Calculated properties

Formula, Space group, Method, Atomic volume [Å³ per atom]
HfNb2Fe2Al6, Pmmn, GGA-PBE, 15.6
CoNiSi4, R-3m, vdW-DF-cx, 13.0